Zr5GaSb2 [I4/mcm] by DFT (r2SCAN) => mean Bader basin volume V_Bader of Zr 17.7 Å3, mean Bader basin volume V_Bader of Ga 22.0 Å3, mean Bader basin volume V_Bader of Sb 30.3 Å3
LaZnAl [Imma] by DFT (r2SCAN) => mean Bader basin volume V_Bader of La 23.5 Å3, mean Bader basin volume V_Bader of Zn 20.7 Å3, mean Bader basin volume V_Bader of Al 20.4 Å3
BiCu5S4 [Pmmn] by DFT (r2SCAN) => mean Bader basin volume V_Bader of Bi 23.7 Å3, mean Bader basin volume V_Bader of Cu 14.4 Å3, mean Bader basin volume V_Bader of S 22.4 Å3
MgZn2BeO4 [I-42m] by DFT (r2SCAN) => mean Bader basin volume V_Bader of Mg 5.0 Å3, mean Bader basin volume V_Bader of Zn 10.4 Å3, mean Bader basin volume V_Bader of Be 1.4 Å3, mean Bader basin volume V_Bader of O 13.9 Å3